S4 Ti1 Zr1 (space group P2/m, #10) by r2SCAN+rVV10 -> isochoric specific heat at 298 K 0.502 J/(g K)
Ca1 In2 O4 (space group Cmcm, #63) by r2SCAN -> isochoric specific heat at 298 K 0.426 J/(g K)
Li4 P2 Sr1 (space group R-3m, #166) by r2SCAN -> isochoric specific heat at 298 K 0.840 J/(g K)
Ba1 O6 Sn1 Te1 (space group P-31c, #163) by r2SCAN -> isochoric specific heat at 298 K 0.351 J/(g K)